First-principles data

1. CoIn₆ (#123), uniaxial [100] strain of -1%: HISS computed band gap E_g 0.00 eV
2. CrPt₁₂Zn₃ (#123): WC magnetic moment 0.15 μB/atom
3. Co₇RhNi₂ (#156): SevenNet-l3i5 (machine-learned potential) elastic modulus C44 58.35 GPa, ν_H 0.348, isotropic aggregate V_P 5.662 km s⁻¹, transverse elastic wave velocity in the polycrystal 2.732 km s⁻¹, Debye characteristic temperature from elastic data 407.2 K
4. Pb₄H₈N₂S₂ (#15): LDA (remark: doubtful: it includes the strain energy of another functional's geometry) formation energy -0.03 eV atom⁻¹
5. RbVS₂O₈ (#12), in the unit cell of KVS₂O₈: HSE06 maximum local spin moment 1.864 Bohr magnetons
6. C₄H₄N₂O₃ (#2), at p = 6 GPa: HSE06+D3 computed band gap E_g 3.40 eV
7. CdMg₅Se₆ (#156): GLLB-SC computed min. direct gap 3.287 eV
8. ZrMn4In (F-43m), spins tetrahedral: LDA (remark: doubtful) average volume per atom 13.1 Å^3/atom
9. Cd₂Mg₄S₅Se (#156), +1.5% [11-20]/[0001] shear strain: PBE0 computed min. direct gap 2.975 eV
10. Sr2Cu2Al (R-3m), -2.4% biaxial strain in the (0001) plane: GGA-PBEsol (remark: doubtful) energy relative to the unstrained structure 13.14 meV/atom
11. InGa₄AlSb₆ (#25): HSEsol computed min. direct gap 0.716 eV, median optical transition energy E_med 3.725 eV
12. ordered In₀.₅Al₀.₅Cl₃ (#5), uniaxial [100] strain of +1%: PET-MAD-S 1.6+D3(BJ) (machine-learned potential) average volume per atom 24.4 Å^3/atom
13. PdAgSn₄ (#123): HSE06 D(E) averaged from about 0.2 eV below to about 0.2 eV above E_F 0.352 states/eV per atom
14. Mg₂SnS₄ (#36): HSE06 average volume per atom 20.3 Å^3/atom
15. AsS₂ (#164): rev-vdW-DF2 average volume per atom 20.1 Å^3/atom
16. AgAuGa₂Se₄ (#82), uniaxial [100] strain of +2.25%: HSE06 computed min. direct gap 0.800 eV, energy relative to the unstrained structure 1.503 meV/atom, uniaxial stress σ (positive in tension) 0.900 GPa
17. P₂Te₂S (#166): RPA@r²SCAN formation energy 0.15 eV atom⁻¹
18. kesterite Cu₂ZnGeTe₄, at p = 1.5 GPa: r²SCAN volumetric change -2.553 %
19. ordered Ti₀.₅Hf₀.₅SnS₄ (#10): HSE06+D3(BJ) computed band gap E_g 0.64 eV
20. ordered In₀.₂Al₀.₈Sb₀.₈As₀.₂ (#82): HSE06 average volume per atom 28.9 Å^3/atom
21. HfSi6C7 (Imm2): r²SCAN formation energy -0.28 eV atom⁻¹
22. La3Cu2Sn4 (C2/m): HSE06 formation energy -0.76 eV atom⁻¹
23. Ca₂Co₃Cd (#166): r²SCAN+rVV10 lowest optical-branch frequency at the BZ center (negative for an imaginary mode) 113.5 1/cm
24. C₈H₂₀Cl₄Se₂Sn (#14), at p = 2 GPa: HSE06+D3(BJ) (remark: doubtful) hole conductivity effective mass (directional harmonic mean) 2.567 m₀